First-principles data

## Hf2SnS3Se3 in P3m1, In substituting for Sn, 1 in 4
LDA results
remark: doubtful
net magnetic moment of the simulation cell (spin only): 0.187 μB
highest spin moment of any atom: 0.019 μB

## hexagonal BaNiO3 in P6_3mc, Au_Ni, 1/6 substitution
r2SCAN results
remark: doubtful: the cell isn't fully relaxed
net magnetic moment of the simulation cell (spin only): 1 μB
highest spin moment of any atom: 0.587 μB

## SrAl2O4 in P63, F substituting for O (site 2 of 4), 1 in 24
HSE06 results
remark: doubtful
net magnetic moment of the simulation cell (spin only): 0.250 μB
highest spin moment of any atom: 0.006 μB

## palmierite-type Ba3Nb2O8 in R-3m, Ge substituting for Nb, 1 in 4
PBEsol+SOC results
net magnetic moment of the simulation cell (spin only): 1 μB
highest spin moment of any atom: 0.303 μB
maximum absolute local orbital moment: 0.057 μB

## ilmenite-type CuO3V in R-3, Pb_V, 1/8 substitution
r2SCAN results
net magnetic moment of the simulation cell (spin only): 1 μB
highest spin moment of any atom: 0.312 μB

## Ba2PoMnO6 in Fm-3m, neutral Mn-on-Po antisite, 40-atom cell
TM results
remark: not the ground state
net magnetic moment of the simulation cell (spin only): 15 μB
highest spin moment of any atom: 2.942 μB

## perovskite NaO3U, N_O (4-fold site), 1/24 substitution
MS0 results
net magnetic moment of the simulation cell (spin only): 7 μB
highest spin moment of any atom: 1.045 μB

## monoclinic C3Si2Ti in Cm, V_C^{0} (site 2 of 6), 48-atom supercell
r2SCAN results
net magnetic moment of the simulation cell (spin only): 2 μB
highest spin moment of any atom: 0.421 μB

## orthorhombic NiO3Se in Pnma, V_Se^{0}, 40-atom supercell
r2SCAN+rVV10 results
remark: not the ground state
net magnetic moment of the simulation cell (spin only): 20 μB
highest spin moment of any atom: 1.814 μB

## bixbyite In2O3 in Ia-3, Au substituting for In (site 1 of 2), 1 in 16
PBEsol results
net magnetic moment of the simulation cell (spin only): 1.926 μB
highest spin moment of any atom: 0.806 μB

## cubic Co4MgS8Zn in F-43m, Cu_i^{0}, 28-atom supercell
r2SCAN+rVV10 results
remark: doubtful
net magnetic moment of the simulation cell (spin only): 0.445 μB
highest spin moment of any atom: 0.257 μB

## orthorhombic AlGeO5Y in Pbam, Sb_Ge, 1/4 substitution
r2SCAN results
net magnetic moment of the simulation cell (spin only): 1 μB
highest spin moment of any atom: 0.136 μB

## delafossite CuInO2 in R-3m, Ti substituting for Cu, 1 in 7
r2SCAN results
remark: doubtful: the moment doesn't fit the electron count, so bands are partly filled on this k-mesh
net magnetic moment of the simulation cell (spin only): 2.333 μB
highest spin moment of any atom: 1.124 μB

## Sn4GeS5Se5, neutral S vacancy (site 1 of 5) in a sheet, 30-atom cell
LDA results
remark: doubtful: the moment doesn't fit the electron count, so bands are partly filled on this k-mesh
net magnetic moment of the simulation cell (spin only): 0.667 μB
highest spin moment of any atom: 0.133 μB

## orthorhombic Bi2S2Se in Immm, As_Se, doped with 20% arsenic
r2SCAN+D3(BJ) results
net magnetic moment of the simulation cell (spin only): 1 μB
highest spin moment of any atom: 0.385 μB

## tetragonal Cr2PdTe4 in I4_1/amd, Pd_Te^{0}, 28-atom supercell
HSE03 results
net magnetic moment of the simulation cell (spin only): 25.28 μB
highest spin moment of any atom: 3.458 μB